{"compound": "reaction Ir(EtCp)(cod)* → Ir(EtCp)* + cod* on Ir(111) precovered with 3.7 CO per nm²", "system": "1.61 nm² cell, cod: 1,5-cyclooctadiene", "method": "harmonic transition-state theory on RPBE//rev-vdW-DF2", "remark": "the barrier may be too high, as the path starts above the reactants' lowest state; a lower path, on which other bonds change too, may exist; DFT didn't follow the whole path; may be too fast, as any rise to the separated fragments isn't counted; the reactant is unbound in this method, so this means little", "lg(k_fwd/s⁻¹) at 200 °C": -12.3, "lg(k_fwd/s⁻¹) at 300 °C": -7.8, "lg(k_fwd/s⁻¹) at 400 °C": -4.6}
{"compound": "the reaction Rh(MeCp)* + O* → Rh* + cyclo[C(CH3)(O)CHCHCHCH]* on Rh(100)", "method": "harmonic transition-state theory on RPBE//rev-vdW-DF2", "remark": "a ligand is bound by another atom than usual; an adsorbate's ring lies on the surface, and has nearly left its metal; the saddle is only one stage's, and another may be higher; DFT didn't follow the whole path", "log10 of the forward rate coefficient in s⁻¹ per surface site at 200 °C, for unit coverages of the reactants": -3.3, "log10 of the forward rate coefficient in s⁻¹ per surface site at 300 °C, for unit coverages of the reactants": -0.5, "log10 of the forward rate coefficient in s⁻¹ per surface site at 400 °C, for unit coverages of the reactants": 1.4}